Calculated properties

1. BaSnAsO (P63mc): r2SCAN+rVV10 formation energy -1.48 eV/atom
2. SbF5 (I4/m): r2SCAN+rVV10 gap slope with pressure -15.1 meV/GPa, calculated gap slope with log volume 0.31 eV, calculated least direct gap slope with log volume 0.11 eV, hydrostatic bulk modulus 20.7 GPa